Within LAK, SnPb2Se3 (P-3m1, No. 164) is found to have a volume of 30.7 Å³ per atom.
Within GGA-PBEsol, PbNi2Co (P4/mmm, No. 123) is found to have a density of 12.12 g/cm³, a mean distance to the nearest neighbour of 2.629 Å, a lattice constant a of 3.717 Å, a lattice constant c of 3.804 Å and a mean distance from the Pb site to its 12 nearest neighbours of 2.649 Å.
Within GGA-PBEsol, Cr2WNb (Fm-3m, No. 225) (remark: without LO-TO splitting) is found to have a highest zone-center phonon of 288 cm⁻¹.
Cu2SrS2 (I4/mmm, No. 139) was studied in optB88-vdW, where its elastic Debye temperature equals 302.9 K.
Within r²SCAN, Pb2Zr3HfAs2 (P-6m2, No. 187) is found to have a volume of 22.8 Å³ per atom.
Within WC, Sn2Co2Cu (Pmma, No. 51) (ε_biax = +1.6% in the (100) plane) is found to have a magnetic moment of 0.11 μB per atom.
Within HSE, Tl2Sc2Bi2S (I4/mmm) is found to have a calculated band gap of 0.00 eV.
Au3AgPd20 (I4/mmm, No. 139) (uniaxial strain ∥ [110]: +2.4%) was studied in HSE (remark: doubtful: the differences between the cells may be largely numerical noise or rounding), where its density of states within about 0.4 eV of the Fermi level equals 0.986 states/eV per atom.
RbScGaF7 (Imma) was studied in evGW0@r2SCAN, where its calculated band gap equals 9.80 eV.
Ti2HfInN4 (P2/m, No. 10) (+6.75% [001]/[010] shear strain) was studied in CHGNet 0.3.0 (machine-learned potential), where its energy relative to the unstrained cell equals 5.536 meV/atom and its shear stress equals 2.439 GPa.
Within r²SCAN, AlNbHf2 (Cmcm, No. 63) is found to have a lattice constant a of 6.356 Å, a lattice constant b of 9.934 Å, a lattice constant c of 4.889 Å, a density of 10.26 g/cm³, a mean distance to the nearest neighbour of 2.887 Å and a shortest distance from Hf to its first shell of neighbours of 2.877 Å.
Within PET-OMat-S (machine-learned potential), Sr2NiO3F (P4/nmm) is found to have a volume of 14.0 Å³ per atom.